First-principles data

Al2B4N3P3 (Cm)
functional: DFT (LDA)
remark: doubtful: it includes the strain energy of another functional's geometry
energy of formation: -0.5 eV per atom

In2Ga2SSe3 (P3m1)
functional: PBE+D3(BJ)
energy of formation: -0.5 eV per atom

KB2C6 (Amm2)
functional: DFT-r2SCAN
remark: doubtful: it includes the strain energy of another functional's geometry
energy of formation: -0.1 eV per atom

SnGe7Se5Te3 (Pm)
functional: rev-vdW-DF2
energy of formation: -0.2 eV per atom

HfWV2Si4 (Pm)
functional: DFT-PBEsol
energy of formation: -0.4 eV per atom

KBaHfNbO6 (F-43m)
functional: DFT-PBEsol
energy of formation: -3.1 eV per atom

WMo2ReS8 (P3m1)
functional: PBE+D3(BJ)
energy of formation: -0.8 eV per atom

RhAgCu (P3m1)
functional: DFT-PBEsol
energy of formation: 0.1 eV per atom

WMoO6 (Cmm2)
functional: vdW-DF-cx
remark: doubtful: it includes the strain energy of another functional's geometry
energy of formation: -2.1 eV per atom

AlB3As4 (Imm2)
functional: PET-OMat-S (machine-learned potential)
remark: doubtful: it includes the strain energy of another functional's geometry
energy of formation: 0.5 eV per atom

V3NiAl2C (Fd-3m)
functional: DFT-PBE
energy of formation: -0.5 eV per atom

Ho4CoAl12 (Im-3m)
functional: DFT-PBE
energy of formation: -0.5 eV per atom

IrRu3Si4 (Pm)
functional: DFT-PBE
energy of formation: -0.6 eV per atom

CaZn2PSb (Pmmm)
functional: DFT-PBEsol
energy of formation: -0.4 eV per atom

NbTi3C2Si2 (Pmm2)
functional: r2SCAN+rVV10
remark: doubtful: it includes the strain energy of another functional's geometry
energy of formation: -0.3 eV per atom

ScYN2 (P4/mmm)
functional: DFT-PBEsol
energy of formation: -1.9 eV per atom

YTaBr7Cl (P1)
functional: SevenNet-l3i5+D3(BJ) (machine-learned potential)
energy of formation: -1.5 eV per atom

Hf3Ti2N5 (R-3m)
functional: revPBE
remark: doubtful: it includes the strain energy of another functional's geometry
energy of formation: -1.5 eV per atom

VTaSe4 (Cmmm)
functional: vdW-DF
remark: doubtful: it includes the strain energy of another functional's geometry
energy of formation: -0.6 eV per atom

Tl2Ga2Se3Te (P3m1)
functional: DFT (LDA)
remark: doubtful: it includes the strain energy of another functional's geometry
energy of formation: -0.3 eV per atom

GaAlNP (P3m1)
functional: DFT (LDA)
energy of formation: -0.5 eV per atom

Li2TaNbO6 (C2/m)
functional: DFT-PBEsol
remark: doubtful: it includes the strain energy of another functional's geometry
energy of formation: -2.6 eV per atom

Au4SnSb (R3)
functional: PET-MAD-S 1.6 (machine-learned potential)
energy of formation: 0.1 eV per atom

Hf3CN (R3m)
functional: DFT-PBEsol
energy of formation: -1.3 eV per atom

TiSi2C3 (P3m1)
functional: DFT (LDA)
energy of formation: -0.1 eV per atom

TaVC (P3m1)
functional: DFT-PBEsol
remark: doubtful: it includes the strain energy of another functional's geometry
energy of formation: -0.5 eV per atom

TiAlN2 (P3m1)
functional: PET-OMat-S (machine-learned potential)
energy of formation: -1.4 eV per atom

AuBiS2 (P3m1)
functional: rev-vdW-DF2
energy of formation: 0.0 eV per atom

SnCO4 (R-3m)
functional: DFT-PBEsol
energy of formation: -0.9 eV per atom

CuNiSn2 (P-3m1)
functional: PET-OMat-S (machine-learned potential)
energy of formation: -0.1 eV per atom

GaBi (R-3m)
functional: MACE-MPA-0 (machine-learned potential)
energy of formation: 0.1 eV per atom

InGaS2 (P63mc)
functional: PET-MAD-S 1.6+D3(BJ) (machine-learned potential)
energy of formation: -0.8 eV per atom